Computed values

Crystal	Space group	Case	Method	Remark	Result
BaBe3O4	P-62c	-	revPBE	doubtful	hole mass (harmonic mean over directions) 1.799 m_e
AgAlZr2O6	P4/mmm	-	PBE	-	density 5.152 g/cm³; mean distance to the nearest neighbour 2.168 Å; lattice constant a 4.028 Å; lattice constant c 8.208 Å; mean distance from the Zr site to its 6 nearest neighbours 2.058 Å
CoCu	P63/mmc	under uniaxial strain of +1.6% in the [1-100] direction	PBEsol	-	density of states within about 0.2 eV of the Fermi level 1.058 states/eV per atom; mean Fermi velocity 3.071 10⁵ m/s; spin polarisation near the Fermi level -66.90 %; largest spin moment on one atom 1.531 μB; energy relative to the unstrained cell 2.019 meV/atom; uniaxial stress, positive in tension 3.712 GPa
Cd3SnTe4	Pm-3m	-	PET-OMat-S (machine-learned potential)	-	formation energy -0.29 eV per atom
AlWRu	I4mm	external pressure of 16 GPa	PBE	-	density of states within about 0.2 eV of the Fermi level 0.431 states/eV per atom; mean Fermi velocity 5.034 10⁵ m/s
GeSiO4	Cmmm	(001) in-plane biaxial strain of -2%	rigid-ion Morse (force field)	without LO-TO splitting	highest zone-center phonon frequency 1042 cm⁻¹
SbNbO4	Cmmm	-	r2SCAN	-	lowest optical phonon at the zone centre (negative if imaginary) -271.9 cm⁻¹
Ti4S4Se3Te	P3m1	-	LDA	doubtful: it includes the strain energy of another functional's geometry	formation energy -1.17 eV per atom